According to HSE06 hybrid DFT, a-HfO2/a-SiO2 interface with a nearby oxygen vacancy (layer: amorphous HfO2, distance from interface 1: 0.3 Å, bonded atoms: 1 Hf + 1 Si) (remark: one site in one model; this method missed its lab check) has a Fermi contact coupling of 29Si at the atom carrying the most spin, charge state +1 of -705.9 MHz.

According to r²SCAN-D4/SMD//B3LYP-D4, aqueous acid attack by H3O⁺ on cluster-modeled SiCN (Si(CH3)3-NHSiH3) with hydrolytic Si-N bond rupture (explicit solvation by 3 further H2O, 1 mol dm⁻³ etchant, by an associative mechanism) (remark: this method missed its lab check) has a ΔG of the reactant complex vs. separated reactants (25 °C) of 8.0 kJ mol⁻¹, a ΔG‡(TS1) vs. separated reactants (Si–O formation, 25 °C) of 40.4 kJ mol⁻¹, a free energy of the adduct intermediate relative to the isolated reactants at 25 °C of 34.0 kJ mol⁻¹ and a ΔGPC relative to isolated reactants (T = 25 °C) of -31.5 kJ mol⁻¹.

At the r²SCAN + T-matrix and Boltzmann transport level, tungsten at an interstitial site in diamond (C) (electrically neutral) (remark: this method missed its lab check; rough, as it's largely extrapolated to long waves) shows a κL at 300 K with 1 × 10²¹ defects/cm³ of 71.5 W/mK.

At the r²SCAN + Kubo-Greenwood on PBEsol geometries level, vacancies created by randomly removing Al atoms in tetragonal ZrAl3 [I4/mmm] (D023 phase, concentration of 16% on the Al sublattice, or 12.0 per 100 total lattice sites, no thermal vibrations, isotropic average) (remark: not checked against measurements; a cell changed shape, which a film might not allow; not fully relaxed) shows a residual (zero-temperature) resistivity of 180 uOhm cm and a residual resistivity per unit defect concentration of 15 μΩ cm per % of sites.

According to rev-vdW-DF2, the reaction iPr-dad* → 2 CH3CH(CH3)NCH* on Al/Co-terminated CoAl(110) (iPr-dad: 1,4-diisopropyl-1,4-diazabutadiene) (remark: not checked against measurements) has a ΔE of reaction with adsorbates at infinite separation of -0.56 eV.

According to r²SCAN molecular dynamics, one impact of a neutral 15 eV He atom on bare W(100) (incident along the normal, on a line that passes 1.45 Å from W at the top and 1.70 Å from W at the top, slab at 0 K, depths below the host's highest atom, negative above it) (remark: one trajectory, not a mean) has a slab KE at t = 17 fs of 0.36 eV, a slab KE at t = 18.9 fs of 0.81 eV, a slab KE at t = 27.5 fs of 2.38 eV, a slab KE at t = 33.5 fs of 2.33 eV, a slab KE at t = 41.7 fs of 1.93 eV and a slab KE at t = 47 fs of 1.65 eV.

At the r2SCAN meta-GGA level, an In atom (bonded to 6 O; 3.98 Å from the defect) at interstitial H (charge -1; as H on metal; nearest metals Zn at 1.6 Å, Zn at 1.7 Å, Zn at 2.9 Å, Zn at 3.1 Å and In at 3.3 Å) in amorphous InGaZnO4 of low density (5.53 g/cm³) (remark: such values missed their lab check, which had only other elements; a learned potential made the glass; usually not the lowest form at this charge) shows a ¹¹⁵In nuclear quadrupole coupling constant (C_Q) of -289 MHz and an electric-field-gradient (EFG) asymmetry η of 0.08.

At the ωB97M-V//r²SCAN+rVV10 level, F adatom on clean m-HfO2(001) (0.95 adsorbates per nm²) (remark: not checked against measurements; the surface is metastable, as it has a lower form; a bond of the surface opens) shows an electronic adsorption energy ΔE_ads, exothermic negative of -3.61 eV and an adsorption energy referenced to half a gas-phase F2 molecule of -2.79 eV.

According to ωB97M-V without VV10//ωB97X-D3(BJ), gaseous ScH(vinyl)2 (name: hydridodivinylscandium) has a molecular dipole moment of 1.65 D.

According to scalar-relativistic ωB97M-V, a pair of neutral Na and Pb atoms in vacuum (most stable electronic state found, E = 0 for the dissociated atoms) (remark: not checked against measurements; lacks spin-orbit coupling, which matters here) has a V(r = 0.9 Å) of 187.0 eV, a V(r = 1 Å) of 120.8 eV, a V(r = 1.1 Å) of 78.02 eV, a V(r = 1.2 Å) of 51.00 eV, a V(r = 1.3 Å) of 33.88 eV and a V(r = 1.4 Å) of 22.88 eV.

At the r²SCAN+rVV10 level, perovskite SrTiO3 with 1 La for Sr and 1 Al for Ti in 4 formula units (lowest arrangement found, (110) film at 0% biaxial strain, space group P1, pseudocubic axes a ≤ b) (remark: not checked against measurements; for one orientation of the dopants; its symmetry isn't settled) shows a unit cell parameter a of 3.861 Å, a b lattice parameter of 3.861 Å, a cell parameter along the c axis of 3.865 Å, a V/Z of 57.62 Å3, an average M–X–M angle between connected octahedra of 172.1 ° and a max(abs(α − 90°), abs(β − 90°), abs(γ − 90°)) of 0.1 °.

At the HSE06 hybrid DFT level, a Si dangling bond (backed by three C) with added H near the interface of SiO2 on the polar faces of 4H-SiC (model 2) (0.8 Å into the 4H-SiC from interface 1, the Si face, (0001), of 4H-SiC against SiO2) (remark: one site in one model; a lower structure may be missing; this method missed its lab check) shows a binding energy (positive if bound) relative to interstitial H 7.2 Å into the 4H-SiC (Fermi level at the VBM of 4H-SiC) of 0.25 eV, a binding energy (positive if bound) relative to interstitial H 7.2 Å into the 4H-SiC (Fermi level at mid-gap of 4H-SiC) of 3.38 eV and a binding energy (positive if bound) relative to interstitial H 7.2 Å into the 4H-SiC (Fermi level at the CBM of 4H-SiC) of 2.43 eV.

At the unimolecular rate theory on ωB97M(2)//PBE0-D3(BJ) level, gaseous Al(C2H5)2(CH3) (partial pressure 10 Pa in 100 Pa of N2) (remark: the same calculation in ωB97M-V missed its lab check on main-group rates) shows a log10 k_uni (k_uni in s⁻¹, summed over all one-step decomposition channels) at 100 °C of -6.5, a log10 k_uni (k_uni in s⁻¹, summed over all one-step decomposition channels) at 200 °C of -2.5, a log10 k_uni (k_uni in s⁻¹, summed over all one-step decomposition channels) at 300 °C of 0.2, a log10 k_uni (k_uni in s⁻¹, summed over all one-step decomposition channels) at 400 °C of 2.1 and a T_dec (total one-step unimolecular decomposition rate = 0.01 s⁻¹) of 215 °C.

According to r²SCAN-D4//ωB97X-D3(BJ), gaseous HfEt(NMe2) (name: (dimethylamido)(ethyl)hafnium) (remark: not checked against measurements; the spin-orbit correction may lower a closed shell slightly too much) has an ionisation energy (vertical) of 6.06 eV and an adiabatic ionization potential with rearrangement of the cation of 5.59 eV.

At the vdW-DF2 level, SiMe3(NMe2) adsorbed on bare θ-TaN(0001), ending in Ta (coverage 1.12 per nm², reacted: split into SiC4H12N (on Ta), CH2 (on Ta) and H (on Ta), 1 Si-C and 1 C-H bonds opened) (remark: the same calculation in r2SCAN+rVV10 missed its lab check; the surface is metastable, as it has a lower form; other products may be lower) shows a reactive chemisorption energy, gas-phase reference (negative = exothermic) of -3.02 eV.

According to DFT-LDA, AlN:Lu (33.3 cat%), layered hexagonal structure with the layers fixed flat (epitaxially strained to the (0001) plane of the wurtzite phase at -1% biaxial strain, single Al32Lu16N48 SQS) (remark: not checked against measurements) has a film energy relative to the wurtzite-type film of 353.6 meV per formula unit.

At the r²SCAN with HSE06 band edges level, Ru on Y's site in rhombohedral YOF [R-3m] (with the pure elements as reservoirs) (remark: not checked against measurements) shows a formation energy with the Fermi level at midgap of 9.92 eV and a favored charge state for the Fermi level at the gap center of 0.00 e.

According to a collision-limit estimate on CCSD(T)//PBE0-D3(BJ), the gas-phase reaction [In(NEtMe)]2 → 2 In(NEtMe) (remark: not checked against measurements) has a log10 of the upper limit to the high-pressure-limit rate constant (s⁻¹) at 200 °C of 6.1, a log10 of the upper limit to the high-pressure-limit rate constant (s⁻¹) at 300 °C of 8.4 and a log10 of the upper limit to the high-pressure-limit rate constant (s⁻¹) at 400 °C of 10.1.

At the DFT-LDA level, perovskite-type SrTiO3 in which barium replaces 1 of the strontium atoms in 4 formula units ((001) film clamped to the lattice of LaNiO3, space group Cmm2, pseudocubic axes a ≤ b, single domain at 0 K and fixed strain) (remark: the same calculation in r2SCAN+rVV10 missed its lab check; for one orientation of the dopants; the cell is polar, so this may be a frozen ferroelectric's response; omits the quantum motion that keeps real SrTiO3 non-polar) shows an average static dielectric constant of 56.9, an out-of-plane static κ of 37.1, a static dielectric constant ε0 in the a direction of 61.9, a static permittivity εb of 71.6 and a static dielectric tensor component εcc of 37.1.

According to scalar-relativistic r²SCAN, an isolated pair of neutral Sn and W atoms (lowest electronic state found) has a HOMO eigenvalue at an interatomic distance of 0.4 Å of -4.61 eV, a HOMO eigenvalue at an interatomic distance of 0.45 Å of -4.89 eV, a HOMO eigenvalue at an interatomic distance of 0.5 Å of -4.95 eV, a HOMO eigenvalue at an interatomic distance of 0.6 Å of -5.85 eV, a HOMO eigenvalue at an interatomic distance of 0.7 Å of -5.42 eV and a HOMO eigenvalue at an interatomic distance of 0.8 Å of -5.18 eV.

At the r2SCAN meta-GGA level, cubic Si [Fd-3m] (uniaxial tension along [100] superimposed on a constant hydrostatic pressure of 8 GPa, other stress components relaxed, stress and strain relative to the hydrostatic state) (remark: past the first instability in r2SCAN) shows a true stress at 22.5% elongation of 33.4 GPa, a true stress at 23.8% elongation of 33.7 GPa, a true stress at 25% elongation of 33.5 GPa, a true stress at 26.2% elongation of 32.7 GPa and a true stress at 27.5% elongation of 31.5 GPa.

At the CCSD(T)//ωB97X-D3(BJ) level, electron-impact ion-pair formation from gas-phase WO(OH) giving W(OH)⁺ and O⁻ (remark: not checked against measurements) shows a reaction threshold energy from thermochemistry at 0 K of 13.69 eV.

At the ωB97M-V//ωB97X-D3(BJ) level, the gas-phase dissociation ZnCl(hmds)⁻ → ZnCl⁻ + hmds (hmds: bis(trimethylsilyl)amido) (remark: not checked against measurements) shows a dissociation energy D_0 of 2.51 eV.

According to transition-state theory on optB88-vdW//r²SCAN+rVV10, MoO2Br2 adsorbed on a full inhibitor layer of bis(dimethylamino)dimethylsilane (bound by SiMe2(NMe2)2 → SiC4H12N* + C2H6N*; 1.1 per nm²), less one molecule per cell, on bare TiN(100) (1.78 nm² cell, gas at 10 Pa) (remark: not checked against measurements; its electronic state is in doubt; with estimated vibrations) has a log10 of the equilibrium site occupancy (fraction of sites) by the intact molecule at 400 °C, neglecting reactions of 0.0.

At the B2GP-PLYP-D3(BJ)//ωB97X-D3(BJ) level, the gas-phase electron-impact dissociative ionization ZnHBr + e⁻ → H⁺ + ZnBr + 2e⁻ (remark: not checked against measurements) shows a reaction threshold energy from thermochemistry at 0 K of 16.80 eV.

According to ωB97M-V/C-PCM//B3LYP-D4, aqueous-phase scission of the silicon–germanium bond in SiH(OH)2-GeH3 (a molecular model for SiGe) by HF (explicit solvation by 3 further H2O, 1 mol dm⁻³ etchant, by an associative mechanism) (remark: this method missed its lab check) has a ΔG of the reactant complex vs. separated reactants (25 °C) of 23.5 kJ mol⁻¹, a Gibbs activation energy ΔG‡ of TS1 measured from the separate reactants (2 H transfers with formation of the Si-F bond, 25 °C) of 66.0 kJ mol⁻¹, a ΔG of the first intermediate (adduct) vs. separated reactants at 25 °C of 54.0 kJ mol⁻¹, a Gibbs energy of the Si–Ge cleavage transition state (TS2) at 25 °C measured from the reactants at infinite separation of 60.1 kJ mol⁻¹, a relative Gibbs energy ΔG of INT2 (bond cleaved, incoming group bound to the central atom, 25 °C, separated reactants as zero) of 34.4 kJ mol⁻¹ and a ΔGPC relative to isolated reactants (T = 25 °C) of -100.6 kJ mol⁻¹.

According to ωB97M-V//ωB97X-D3(BJ), the gas-phase dissociative ionization e⁻ + Bi(SH)3 → Bi(SH)2⁺ + SH + 2 e⁻ (remark: not checked against measurements) has a reaction threshold energy from thermochemistry at 0 K of 9.63 eV.

At the a collision-limit estimate on r²SCAN-D4//PBE0-D3(BJ) level, the gas-phase reaction Cu(hfac)2(PMe3) → Cu(hfac)2 + PMe3 (hfac: hexafluoroacetylacetonato) (remark: not checked against measurements) shows a log10 of the upper limit to the high-pressure-limit rate constant (s⁻¹) at 200 °C of 7.4, a log10 of the upper limit to the high-pressure-limit rate constant (s⁻¹) at 300 °C of 9.2 and a log10 of the upper limit to the high-pressure-limit rate constant (s⁻¹) at 400 °C of 10.5.

According to HSE06 hybrid DFT, a copper dopant on a gallium site in zinc-blende GaAs (most stable geometry for each charge state) (remark: a charge isn't stable at this strain) has an E_f(ε) − E_f(0) for charge state q = 0, biaxial strain ε = +2% in the (001) plane, most favorable orientation of -30 meV.

At the scalar-relativistic LDA level, a pair of neutral S and Sc atoms in vacuum (energies in the center-of-mass system, collision at zero impact parameter, lowest state found) (remark: not checked against measurements) shows a minimum approach distance at an energy of 1 eV of 1.562 Å, a minimum approach distance at an energy of 3 eV of 1.514 Å, a minimum approach distance at an energy of 10 eV of 1.391 Å, a minimum approach distance at an energy of 30 eV of 1.186 Å, a minimum approach distance at an energy of 100 eV of 0.931 Å and a minimum approach distance at an energy of 300 eV of 0.697 Å.

At the ωB97M-V//r²SCAN+rVV10 level, the etch reaction 1/2 Al2O3(s) + 3 H(Me2amd)(g) → Al(Me2amd)3(g) + 1.5 H2O(g) (Me2amd = N,N'-dimethylacetamidinate) of bulk Al2O3 [R-3c] (remark: only r2SCAN+rVV10 has a lab check's verdict) shows an overall reaction energy per atom removed of 1.92 eV.

According to RPBE//r²SCAN+rVV10, the reaction MoO2Cl2 → MoO2Cl* + Cl* (dissociative adsorption) on clean anatase TiO2(101) surface (lateral cell area of 1.16 nm²) (remark: r2SCAN+rVV10 missed its lab check on barriers; a lower path may exist) has a surface reaction barrier from the adsorbed reactant, E_act of 0.19 eV, a ΔETS with reactants at infinite separation as reference of 0.38 eV, an Ea,rev of 0.43 eV and an overall kinetic barrier (largest cumulative energy climb between any state and a later one) of 0.38 eV.